First-principles data

compound & space group & system & functional & remark & result \\
\hline
MgBeSe2 & Cm & (010) surface plane, 3.8 Å film & HISS & - & electron affinity 2.55 eV \\
Zr3Ti3Ta2N2 & Fmmm & - & TM & doubtful: it includes the strain energy of another functional's geometry & energy of formation -0.71 eV/atom \\